{"compound": "TaNbAl2 intermetallic", "space_group": "P4/mmm, no. 123", "system": "tungsten on the tantalum site (WTa), substituted fraction x = 1/8", "method": "PET-OMat-S (machine-learned potential)", "substitution energy [eV]": 0.72}
{"compound": "Li2ThAs2", "space_group": "P-3m1", "system": "Se substituting for As, 1 in 18", "method": "GGA-PBEsol", "remark": "doubtful", "substitution energy [eV]": -0.86}
{"compound": "Sc4Co3Ga intermetallic", "space_group": "P4/mmm, no. 123", "system": "lead on the gallium site (PbGa), substituted fraction x = 1/4", "method": "PET-OMat-S (machine-learned potential)", "substitution energy [eV]": 0.93}
{"compound": "In6Ga2As5Sb3", "space_group": "Pm, no. 6", "system": "tin on the arsenic site (SnAs) (site 3 of 5), substituted fraction x = 1/10", "method": "HSE", "substitution energy [eV]": 1.23}
{"compound": "platinum(II) sulfide (PtS)", "space_group": "P42/mmc, no. 131", "system": "zirconium on the platinum site (ZrPt), substituted fraction x = 1/16", "method": "GGA-PBEsol", "substitution energy [eV]": -1.08}
{"compound": "SrZrCu10 intermetallic", "space_group": "Pmmm, no. 47", "system": "palladium on the copper site (PdCu) (site 2 of 5), substituted fraction x = 1/20", "method": "MACE-MPA-0 (machine-learned potential)", "substitution energy [eV]": -0.91}
{"compound": "AgIn2Po3At", "space_group": "P1, no. 1", "system": "zinc on the indium site (ZnIn) (next to 4 Po), substituted fraction x = 1/8", "method": "MS1", "remark": "doubtful: it includes the strain energy of another functional's geometry", "substitution energy [eV]": 0.46}
{"compound": "fluorite-type PtIn2", "system": "magnesium on the indium site (MgIn), substituted fraction x = 1/16", "method": "GGA-PBEsol", "substitution energy [eV]": -0.34}
{"compound": "vanadium cobalt nickel silicide VCoNi3Si7", "space_group": "Amm2, no. 38", "system": "arsenic on the silicon site (As_Si) (site 3 of 5), substituted fraction x = 1/14", "method": "r²SCAN", "substitution energy [eV]": 1.00}
{"compound": "CdHgTe2", "space_group": "I-42d", "system": "Ga substituting for Cd, 1 in 8", "method": "HSE", "remark": "doubtful: it includes the strain energy of another functional's geometry", "substitution energy [eV]": 1.12}
{"compound": "YbCuAl2 intermetallic", "space_group": "C2/m, no. 12", "system": "hafnium on the ytterbium site (HfYb) (20-fold site), substituted fraction x = 1/9", "method": "HSE", "remark": "doubtful: it includes the strain energy of another functional's geometry", "substitution energy [eV]": 0.88}
{"compound": "Pb4SnSSe4", "space_group": "R3m, no. 160", "system": "arsenic on the sulfur site (AsS), substituted fraction x = 1/4", "method": "PET-OMAD-S (machine-learned potential)", "substitution energy [eV]": 1.10}